NaCaNi2Ti8N12(40-1) (C2/m, no. 12) was studied in r2SCAN meta-GGA, where its E_surf equals 1.1 J m-2.
The (01-18) surface of La2CuAlO6 (R32) was studied in r2SCAN+U, where its E_surf equals 1.4 J m-2.
BaCaB4C4(001) (P4/mbm, no. 127) was studied in r2SCAN meta-GGA, where its E_surf equals 0.9 J m-2.
The (10-14) surface of GaCl3 (R-3c) was studied in r2SCAN meta-GGA, where its E_surf equals 0.1 J m-2.
Within r2SCAN+rVV10, Co2Zn2Al(001) (I4/mmm, no. 139) is found to have an E_surf of 1.1 J m-2.
SbO2(0001) (P-6m2, no. 187) was studied in r2SCAN meta-GGA (remark: perhaps lowered by a distortion), where its E_surf equals 0.9 J m-2.
La2Ni2In(041) (Pbam, no. 55) (no spin) was studied in r2SCAN meta-GGA, where its E_surf equals 0.9 J m-2.
Within r2SCAN meta-GGA, Li2BaGe(010) (Pmmn, no. 59) is found to have an E_surf of 0.6 J m-2.
Within r2SCAN meta-GGA, K14AgBiO4(PO4)4(1-10) (P1, no. 1) (remark: perhaps lowered by a distortion) is found to have an E_surf of 0.4 J m-2.
Within r2SCAN meta-GGA, Fe5Co4Ge(0001) (R-3m, no. 166) is found to have an E_surf of 2.2 J m-2.
Within r2SCAN+rVV10, TiGeSb2S6(20-21) (P6_322, no. 182) (remark: perhaps lowered by a distortion) is found to have an E_surf of 0.2 J m-2.
Within r2SCAN meta-GGA, HfPtAl(111) (F-43m, no. 216) is found to have an E_surf of 1.5 J m-2.
ScPtZn2(111) (Fm-3m, no. 225) was studied in r2SCAN meta-GGA, where its E_surf equals 1.6 J m-2.
CsRa4B3N6(110) (Im-3m, no. 229) was studied in r2SCAN meta-GGA (remark: may be polar), where its E_surf equals 0.6 J m-2.
Within r2SCAN meta-GGA, MgScAlHfO6(01-15) (R3, no. 146) is found to have an E_surf of 1.7 J m-2.
The (10-12) surface of Sc2Ni3Si (P63/mmc) (no spin) was studied in r2SCAN meta-GGA, where its E_surf equals 1.9 J m-2.
Fr3KPt2BiSb3(100) (Pm, no. 6) was studied in r2SCAN+rVV10, where its E_surf equals 0.2 J m-2.
MgBeB4C4(401) (Cm, no. 8) was studied in r2SCAN meta-GGA (remark: may be polar), where its E_surf equals 2.0 J m-2.
Be2Sc3O2N3(110) (Cmc2_1, no. 36) was studied in r2SCAN meta-GGA, where its E_surf equals 1.3 J m-2.
Within r2SCAN meta-GGA, Co2GaGe(10-10) (P-6m2, no. 187) is found to have an E_surf of 1.1 J m-2.
ThCr2Ge2(104) (I4/mmm, no. 139) was studied in DFT (PBEsol), where its E_surf equals 1.6 J m-2.
Within r2SCAN meta-GGA, Ir2WO6(12-31) (P321, no. 150) (remark: may be polar) is found to have an E_surf of 1.9 J m-2.
Within r2SCAN meta-GGA, Fe4CoB3(151) (Cmcm, no. 63) is found to have an E_surf of 2.4 J m-2.
CuNiO3(11-20) (R-3, no. 148) was studied in r2SCAN meta-GGA, where its E_surf equals 1.3 J m-2.
Within r2SCAN meta-GGA, chalcopyrite BeSnP2(213) (remark: may be polar) is found to have an E_surf of 1.1 J m-2.
Within r2SCAN meta-GGA, LiCuFe3Se4(100) (P-43m, no. 215) (remark: may be polar) is found to have an E_surf of 0.8 J m-2.
MnPd4Ag(112) (P4/mmm, no. 123) was studied in DFT (PBEsol), where its E_surf equals 1.7 J m-2.
PdGeO4(110) (I4_1md, no. 109) was studied in r2SCAN meta-GGA, where its E_surf equals 1.5 J m-2.
MgVSiO4(001) (P4_122, no. 91) was studied in r2SCAN meta-GGA, where its E_surf equals 1.6 J m-2.
Within r2SCAN+rVV10, SnGeS3(103) (Pnma, no. 62) is found to have an E_surf of 0.2 J m-2.
Within r2SCAN meta-GGA, the (110) surface of keutschite (AgCu2AsS4) (remark: may be polar) is found to have an E_surf of 0.4 J m-2.
Within r2SCAN meta-GGA, VRu3Ge2(10-12) (P-3m1, no. 164) is found to have an E_surf of 1.5 J m-2.